Simulation summary

| Compound | Space group | Method | Result |
|---|---|---|---|
| LaNi2Ga | R-3m | DFT-PBEsol | stiffness matrix element C13 58.25 GPa; stiffness matrix element C33 128.2 GPa; stiffness matrix element C44 21.66 GPa; isotropic Poisson ratio (VRH) 0.334; longitudinal wave velocity of the polycrystalline aggregate 4.266 km s⁻¹; transverse sound velocity v_t of the polycrystalline aggregate 2.130 km s⁻¹ |
| D022 MoNi3 | I4/mmm, No. 139 | DFT-r2SCAN | stiffness matrix element C13 201.1 GPa; stiffness matrix element C33 355.2 GPa; stiffness matrix element C44 146.6 GPa; isotropic Poisson ratio (VRH) 0.321; longitudinal wave velocity of the polycrystalline aggregate 6.348 km s⁻¹; transverse sound velocity v_t of the polycrystalline aggregate 3.258 km s⁻¹ |
| LaYCdZn | P4mm | DFT-HSE06 | stiffness matrix element C13 42.42 GPa; stiffness matrix element C33 72.78 GPa; stiffness matrix element C44 36.86 GPa; isotropic Poisson ratio (VRH) 0.287; longitudinal wave velocity of the polycrystalline aggregate 3.665 km s⁻¹; transverse sound velocity v_t of the polycrystalline aggregate 2.004 km s⁻¹ |
| RbBrCl2 | R-3m, No. 166 | HISS | stiffness matrix element C13 5.10 GPa; stiffness matrix element C33 30.12 GPa; stiffness matrix element C44 5.29 GPa; isotropic Poisson ratio (VRH) 0.319; longitudinal wave velocity of the polycrystalline aggregate 2.351 km s⁻¹; transverse sound velocity v_t of the polycrystalline aggregate 1.213 km s⁻¹ |
| Ca2PBr | R-3m, No. 166 | DFT-PBEsol | stiffness matrix element C13 21.42 GPa; stiffness matrix element C33 57.78 GPa; stiffness matrix element C44 21.00 GPa; isotropic Poisson ratio (VRH) 0.243; longitudinal wave velocity of the polycrystalline aggregate 4.799 km s⁻¹; transverse sound velocity v_t of the polycrystalline aggregate 2.795 km s⁻¹ |
| Zr2MoAg | P4/mmm, No. 123 | DFT-PBEsol | stiffness matrix element C13 106.3 GPa; stiffness matrix element C33 148.3 GPa; stiffness matrix element C44 31.47 GPa; isotropic Poisson ratio (VRH) 0.380; longitudinal wave velocity of the polycrystalline aggregate 4.585 km s⁻¹; transverse sound velocity v_t of the polycrystalline aggregate 2.015 km s⁻¹ |
| TaNbMn2 | P4/mmm, No. 123 | DFT-PBEsol | stiffness matrix element C13 133.7 GPa; stiffness matrix element C33 480.1 GPa; stiffness matrix element C44 77.55 GPa; isotropic Poisson ratio (VRH) 0.312; longitudinal wave velocity of the polycrystalline aggregate 5.846 km s⁻¹; transverse sound velocity v_t of the polycrystalline aggregate 3.058 km s⁻¹ |
| MgTi2Cr | P4/mmm, No. 123 | DFT-PBEsol | stiffness matrix element C13 70.99 GPa; stiffness matrix element C33 83.33 GPa; stiffness matrix element C44 35.55 GPa; isotropic Poisson ratio (VRH) 0.365; longitudinal wave velocity of the polycrystalline aggregate 5.370 km s⁻¹; transverse sound velocity v_t of the polycrystalline aggregate 2.477 km s⁻¹ |
| KNbSe3 | R-3 | DFT-PBEsol | stiffness matrix element C13 9.26 GPa; stiffness matrix element C33 18.60 GPa; stiffness matrix element C44 7.19 GPa; isotropic Poisson ratio (VRH) 0.295; longitudinal wave velocity of the polycrystalline aggregate 2.820 km s⁻¹; transverse sound velocity v_t of the polycrystalline aggregate 1.519 km s⁻¹ |
| Ti2Pt2InSb | I-42d, No. 122 | DFT-PBEsol | stiffness matrix element C13 117.3 GPa; stiffness matrix element C33 207.7 GPa; stiffness matrix element C44 64.99 GPa; isotropic Poisson ratio (VRH) 0.330; longitudinal wave velocity of the polycrystalline aggregate 4.662 km s⁻¹; transverse sound velocity v_t of the polycrystalline aggregate 2.347 km s⁻¹ |
| TaRhNiLi | I-4m2, No. 119 | DFT-PBEsol | stiffness matrix element C13 178.6 GPa; stiffness matrix element C33 242.4 GPa; stiffness matrix element C44 90.37 GPa; isotropic Poisson ratio (VRH) 0.366; longitudinal wave velocity of the polycrystalline aggregate 4.811 km s⁻¹; transverse sound velocity v_t of the polycrystalline aggregate 2.208 km s⁻¹ |
| LaSb2O4Cl | P4/mmm, No. 123 | DFT-PBEsol | stiffness matrix element C13 35.06 GPa; stiffness matrix element C33 100.8 GPa; stiffness matrix element C44 13.68 GPa; isotropic Poisson ratio (VRH) 0.314; longitudinal wave velocity of the polycrystalline aggregate 4.475 km s⁻¹; transverse sound velocity v_t of the polycrystalline aggregate 2.331 km s⁻¹ |
| Rb2SeI4 | I4/mmm, No. 139 | optB88-vdW | stiffness matrix element C13 5.60 GPa; stiffness matrix element C33 16.59 GPa; stiffness matrix element C44 5.89 GPa; isotropic Poisson ratio (VRH) 0.263; longitudinal wave velocity of the polycrystalline aggregate 2.205 km s⁻¹; transverse sound velocity v_t of the polycrystalline aggregate 1.251 km s⁻¹ |
| LuRhH6 | R-3m, No. 166 | DFT-r2SCAN | stiffness matrix element C13 48.24 GPa; stiffness matrix element C33 153.3 GPa; stiffness matrix element C44 33.07 GPa; isotropic Poisson ratio (VRH) 0.269; longitudinal wave velocity of the polycrystalline aggregate 4.457 km s⁻¹; transverse sound velocity v_t of the polycrystalline aggregate 2.506 km s⁻¹ |
| V2Pb | I4/mmm, No. 139 | DFT (LDA) | stiffness matrix element C13 100.2 GPa; stiffness matrix element C33 226.6 GPa; stiffness matrix element C44 84.47 GPa; isotropic Poisson ratio (VRH) 0.291; longitudinal wave velocity of the polycrystalline aggregate 4.824 km s⁻¹; transverse sound velocity v_t of the polycrystalline aggregate 2.618 km s⁻¹ |
| Sc2GeS | R-3m, No. 166 | DFT-HSE06 | stiffness matrix element C13 55.70 GPa; stiffness matrix element C33 152.3 GPa; stiffness matrix element C44 70.18 GPa; isotropic Poisson ratio (VRH) 0.245; longitudinal wave velocity of the polycrystalline aggregate 6.061 km s⁻¹; transverse sound velocity v_t of the polycrystalline aggregate 3.523 km s⁻¹ |
| MgZn2SSe2 | I-4m2, No. 119 | DFT-PBEsol | stiffness matrix element C13 52.38 GPa; stiffness matrix element C33 85.42 GPa; stiffness matrix element C44 29.55 GPa; isotropic Poisson ratio (VRH) 0.334; longitudinal wave velocity of the polycrystalline aggregate 4.692 km s⁻¹; transverse sound velocity v_t of the polycrystalline aggregate 2.343 km s⁻¹ |
| Ga3BP4 | R3m, No. 160 | BEEF-vdW | stiffness matrix element C13 39.37 GPa; stiffness matrix element C33 206.7 GPa; stiffness matrix element C44 54.66 GPa; isotropic Poisson ratio (VRH) 0.227; Vickers hardness (empirical model) 8.743 GPa; longitudinal wave velocity of the polycrystalline aggregate 6.550 km s⁻¹ |
| AgIn2BiI6 | R3 | AM05 | stiffness matrix element C13 18.72 GPa; stiffness matrix element C33 22.95 GPa; stiffness matrix element C44 4.47 GPa; isotropic Poisson ratio (VRH) 0.436; longitudinal wave velocity of the polycrystalline aggregate 2.205 km s⁻¹; transverse sound velocity v_t of the polycrystalline aggregate 0.743 km s⁻¹ |
| Hf2MnRh | P4/mmm | DFT-PBEsol | stiffness matrix element C13 123.7 GPa; stiffness matrix element C33 335.9 GPa; stiffness matrix element C44 66.51 GPa; isotropic Poisson ratio (VRH) 0.317; longitudinal wave velocity of the polycrystalline aggregate 4.713 km s⁻¹; transverse sound velocity v_t of the polycrystalline aggregate 2.439 km s⁻¹ |
| ScLiGa2 | R-3m, No. 166 | DFT-PBEsol | stiffness matrix element C13 53.06 GPa; stiffness matrix element C33 83.07 GPa; stiffness matrix element C44 54.68 GPa; intraband plasma frequency ω_p (isotropic average) 4.129 eV; in-plane Drude plasma frequency 3.868 eV; bare c-axis plasma frequency ω_p,c 4.608 eV |
| Ag2CdZrTe4 | I-42m, No. 121 | DFT-PBEsol | stiffness matrix element C13 41.16 GPa; stiffness matrix element C33 52.16 GPa; stiffness matrix element C44 7.92 GPa; isotropic Poisson ratio (VRH) 0.427; longitudinal wave velocity of the polycrystalline aggregate 3.057 km s⁻¹; transverse sound velocity v_t of the polycrystalline aggregate 1.089 km s⁻¹ |
| SnGe3Si2N8 | R3m, No. 160 | DFT-PBEsol | stiffness matrix element C13 100.0 GPa; stiffness matrix element C33 515.0 GPa; stiffness matrix element C44 130.8 GPa; isotropic Poisson ratio (VRH) 0.241; Vickers hardness (empirical model) 22.91 GPa; longitudinal wave velocity of the polycrystalline aggregate 8.589 km s⁻¹ |
| CsMg4SbBi2 | P4/mmm, No. 123 | DFT (LDA) | stiffness matrix element C13 13.37 GPa; stiffness matrix element C33 34.91 GPa; stiffness matrix element C44 12.91 GPa; isotropic Poisson ratio (VRH) 0.237; longitudinal wave velocity of the polycrystalline aggregate 3.017 km s⁻¹; transverse sound velocity v_t of the polycrystalline aggregate 1.772 km s⁻¹ |